DFT results

crystal  space group  system  method  remark  result
product complex of the gas-phase reaction Hf(N(CH3)2)3Cp + SiH3NHSiH3 → Hf(N(SiH3)2)(N(CH3)2)2Cp + HN(CH3)2  -  singlet; second reactant: a molecular model of an imide bridge; surface modeled: silicon nitride  ωB97X-D3(BJ)  -  interatomic distance R(Hf-N) for the bond cleaved during the reaction 2.56 Å; Mayer bond order of the Hf–N bond broken in the reaction 0.28; interatomic distance R(H-N) for the bond cleaved during the reaction 2.82 Å; Mayer bond order of the H–N bond broken in the reaction 0.00; distance between the Hf and N atoms that become bonded in the reaction 2.16 Å; bond order (Mayer) of the Hf–N bond formed on going from reactants to products 0.78
SiHCl$_{2}$ on the Si-terminated TiSi$_{2}$(111) slab (Strukturbericht C54, initial Cl adatom density 10.3 per nm²)  -  1.36 nm² surface supercell  RPBE//rev-vdW-DF2  the same calculation in rev-vdW-DF2 missed its lab check on clean surfaces; the surface itself rearranges; the layer rearranges into a higher form than its reference, and a lower one may exist; an adsorbed state may be short-lived; the layer has a lower arrangement that the search missed; may include a further rebuilding of the surface  E$_{form}$ (ref. HCl(g), SiH$_{4}$(g), H$_{2}$(g)) -0.36 eV; change in adsorption energy relative to the clean surface (positive = weaker binding) 1.02 eV
CaTiO$_{3}$ with the perovskite structure  -  (001)-oriented Pm film, misfit strain u$_{m}$ = -2%, pseudocubic lattice vectors ordered a ≤ b  LDA  the same calculation in r2SCAN+rVV10 missed its lab check; the cell is polar, so this may be a frozen ferroelectric's response; r2SCAN+rVV10 missed a lab check of how strain shifts anatase's soft mode  ω$_{soft}$ (E ∥ a) 205 cm^-1; b-axis soft-mode frequency 157 cm^-1; soft-mode frequency (E ∥ c) 114 cm^-1; relative contribution of the soft mode to the lattice dielectric constant along a 0.63; fraction of the b-axis ionic permittivity due to the soft mode 0.26; soft-mode fraction of the ionic dielectric constant along c 0.81
neutral H atom interacting with a neutral Pb atom in vacuum  -  ΔE = E$_{pair}$ − ΣE_atom, lowest electronic state identified  scalar-relativistic r2SCAN  not checked against measurements; lacks spin-orbit coupling, which matters here  interatomic potential at 1 Å 11.15 eV; interatomic potential at 1.1 Å 6.138 eV; interatomic potential at 1.2 Å 2.846 eV; interatomic potential at 1.3 Å 0.691 eV; interatomic potential at 1.4 Å -0.701 eV; interatomic potential at 1.5 Å -1.576 eV
surface-bound CHCC on silicon-terminated NbSi$_{2}$(10$\bar{1}$2)  -  -  rev-vdW-DF2  the surface itself rearranges  net QTAIM charge on the adsorbate -2.13 e; Δφ on adsorption at 1.53 nm² per adsorbate -0.20 eV; wavenumber of the stiffest harmonic adsorbate mode 3006 cm^-1
gas-phase reaction MoOCl4 + Si(OOH)(OSiH3)3 → Mo(OOSi(OSiH3)3)(OH)Cl4  -  second reactant: a molecular model of a hydroperoxide; surface modeled: silica  transition-state theory with Eckart tunneling on PBE0-D3(BJ)//ωB97X-D3(BJ)  not checked against measurements; another of the model's groups binds in the highest saddle, which may lie too low  decadic logarithm of the reaction rate constant in cm³ per molecule per second at 100 °C in the high-pressure limit -30.6; decadic logarithm of the reaction rate constant in cm³ per molecule per second at 200 °C in the high-pressure limit -28.0; decadic logarithm of the reaction rate constant in cm³ per molecule per second at 300 °C in the high-pressure limit -26.2; decadic logarithm of the reaction rate constant in cm³ per molecule per second at 400 °C in the high-pressure limit -24.8
a-InGaZnO$_{4}$ (cooling rate 270 K/ps)  -  O atom (bonded to 1 In and 3 Zn; 3.10 Å from the defect) at interstitial H (charge +1; as a hydroxyl; nearest metals Ga at 2.3 Å, Ga at 2.7 Å, Zn at 2.7 Å, In at 2.8 Å and Zn at 3.0 Å)  r²SCAN  not checked against measurements; a learned potential made the glass; without the cell's charged background, about 0.2 eV higher per unit of positive charge; with the core hole its sign may differ  initial-state chemical shift of the O 1s binding energy from its mean in the defect-free film 0.52 eV; ΔE$_{B}$(O 1s, initial state) with respect to the same site in the defect-free cell 0.36 eV
amorphous SiOₓ with x = 1.5 (modelled as Si44O66)  -  reaction Si-O + H2O → Si-OH + H-O of one molecule with one Si-O bond, at one 1.64 Å bond picked for a low transition state, with the attacked Si bonded to 3 O and 1 Si, and the leaving O to 2 Si at an angle of 141° to the bond  transition-state theory on r2SCAN+rVV10  not checked against measurements; the glass is a bond-switching model; may be several orders of magnitude too high; no tunnelling or back reaction  intrinsic rate constant at 25 °C with the molecule in place at the bond (log10 of the value in s⁻¹) -1.6; log10 per-bond rate (s⁻¹, equilibrated with 1 bar of gas, 25 °C) -2.0
gaseous Si(O)Me2  -  name: dimethyloxosilicon  r2SCAN-D4//ωB97X-D3(BJ)  not checked against measurements  vertical ionisation energy (VIE) 9.59 eV; adiabatic ionisation energy 9.26 eV; AEA 0.48 eV; anion vertical detachment energy 1.33 eV
SiN:H (amorphous, H content 20 at.%, model Si$_{44}$N$_{62}$H$_{26}$)  -  one He atom, most favorable site in one cell, center to nearest glass atom 2.98 Å before insertion, shortest contact after insertion 2.98 Å for He–H  PBE0-D3(BJ) on r2SCAN+rVV10 geometries  not checked against measurements; the glass is a bond-switching model  insertion energy (from the gas phase, negative when bound) -0.05 eV
the reaction Zn(C2H5)* + RuCl4* → Zn(C2H5)Cl* + RuCl3* on Ru(0001)  -  -  optB88-vdW//rev-vdW-DF2  the same calculation in rev-vdW-DF2 missed its lab check; DFT didn't follow the whole path; a reactant or product has no intact minimum  activation barrier with respect to the separately adsorbed reactants 2.79 eV
non-crystalline Al$_{2}$O$_{3}$  -  reaction Al-O + H2 → Al-H + H-O of one molecule with one Al-O bond, single 1.72 Å bond picked for low TS energy, attacked Al 4-fold coordinated by O, leaving O 3-fold coordinated by Al with its other bonds at 127° and 148° to this one  r2SCAN+rVV10  a learned potential made the glass; other bonds change too; includes a lasting rearrangement of the glass  ZPE correction to the energy of the reactant complex (relative to the isolated molecule and pristine glass) 0.13 eV
gas-phase dissociative electron attachment e⁻ + B(vinyl)Cl2 → BCl2 + C2H3⁻  -  -  CCSD(T)//ωB97X-D3(BJ)  not checked against measurements  thermodynamic energy threshold E$_{thr}$ at 0 K 4.30 eV
gas-phase dissociative ionization e⁻ + SeCl(NMe2) → SeCl + NMe2⁺ + 2 e⁻  -  -  r2SCAN-D4//ωB97X-D3(BJ)  not checked against measurements; a ground state's spin is unsure; the ion is taken intact, though it has a lower isomer  thermodynamic energy threshold E$_{thr}$ at 0 K 10.79 eV
beta-trisilicon tetranitride  -  Os replacing Si, ground-state structure at each charge state q  DD-r2SCAN  the supercell may bias an open shell's anisotropy; not checked against measurements  change in formation energy per unit tensile biaxial strain in the (001) plane for charge state -1 with the Fermi level at the valence band maximum -195 meV/%; strain derivative of the defect formation energy for uniaxial stress along [100] (tensile strain positive), charge state -1, E$_{F}$ at the VBM, minimum over defect orientations -210 meV/%; max. dE_f/dε over orientations (uniaxial stress ∥ [100], tensile ε > 0, q = -1, E$_{F}$ = E$_{VBM}$) 27 meV/%
SiH4 adsorbed on dried amorphous SiO2, with strained, exposed Si and 1.4 free OH per nm²  -  coverage 0.69 per nm², reacted: split into SiH3 (on O) and H (on Si), 1 Si-H bond opened  HSE06-D3//r2SCAN+rVV10  the same calculation in r2SCAN+rVV10 missed its lab check; one small patch, and a learned potential made the glass; the surface is metastable, as it has a lower form; other products may be lower  adsorption energy with surface reaction, referenced to the gas-phase molecule (exothermic negative) -1.54 eV
In3AlAs4  P-43m  Na on In's site, an ordered alloy  DD-RSH-CAM  spin-orbit coupling matters here, and is left out; may be too deep; a charge may not be stable  (−1/0) defect level above the top of the valence band 0.45 eV; (−1/0) defect level below the bottom of the conduction band 0.70 eV; (−2/−1) defect level above the top of the valence band 0.52 eV; (−2/−1) defect level below the bottom of the conduction band 0.63 eV
Ti replacing Hf in the TiN(001)/m-HfO$_{2}$(010)/TiN(001) stack with 3.7 additional O per square nanometre  -  interface #2, 10.6 Å from the electrode's outermost atomic layer, in the monoclinic phase of HfO$_{2}$, CN = 7 (O), 9.4×10¹³/cm²  HSE  one site in one model; a hybrid's energy for a metal is a doubtful reference; not checked against measurements  formation energy at the electrode's Fermi level (against hcp Ti and hcp Hf) 1.71 eV
gas-phase reaction SiCl(CH3)3 + cyclo[OSiH2OSiH2OSiH2OSiH2] → Si(CH3)3(OSiH2OSiH2OSiH2OSiH2Cl)  -  second reactant: a molecular model of a siloxane ring of four Si; surface modeled: silica  r2SCAN-D4//ωB97X-D3(BJ)  not checked against measurements  Δ$_{r}$H(298 K) -6.7 kJ mol⁻¹
rutile TiO2  -  (001) film at +3% biaxial strain, space group I-4, the ideal rutile cell's axes a ≤ b  GGA-PBEsol  not checked against measurements  lattice parameter a 4.731 Å; lattice parameter b 4.731 Å; lattice parameter c 2.899 Å; V/Z 32.44 Å^3
rhodium silicide (Rh$_{2}$Si)  Pnma  -  r2SCAN+rVV10//rev-vdW-DF2  -  enthalpy of formation at 298 K (harmonic approximation) -0.754 eV per atom
gaseous HfCp2(NH2)2  -  name: diamidobis(cyclopentadienyl)hafnium  binary-encounter-Bethe (BEB) theory on Hartree-Fock orbitals with an ωB97M-V threshold  not checked against measurements; Hartree-Fock's electronic state may differ from DFT's  total cross section for ionization by electron impact at 8 eV 0.0913 Å²; total cross section for ionization by electron impact at 10 eV 1.02 Å²; total cross section for ionization by electron impact at 12 eV 2.95 Å²; total cross section for ionization by electron impact at 15 eV 5.91 Å²; total cross section for ionization by electron impact at 20 eV 12.2 Å²; total cross section for ionization by electron impact at 30 eV 21.6 Å²
the reaction HI* + O* → OH* + I* on Rh(111)  -  -  harmonic transition-state theory on RPBE//rev-vdW-DF2  -  300 °C reverse rate constant per site at unit coverages, log10(k/s⁻¹) -0.4
hafnium(III) nitride (HfN)  Fm$\bar{3}$m  Ag dissolved, Δμ$_{i}$ ≤ 0 and vacancy E$_{f}$ ≥ 0 as the only bounds on the rich limits, no limits from other compounds  RPBE on r2SCAN geometries  the same calculation in r2SCAN missed its lab check  activation energy for Hf-vacancy-mediated diffusion at equilibrium under Hf-rich conditions, referenced to the most stable site 4.11 eV; equilibrium activation energy for diffusion by the N vacancy mechanism, relative to its most stable site (Hf-rich limit) 4.45 eV; equilibrium activation energy for diffusion by the Hf vacancy mechanism, relative to its most stable site (N-rich limit) 3.35 eV; activation energy for N-vacancy-mediated diffusion at equilibrium under N-rich conditions, referenced to the most stable site 6.75 eV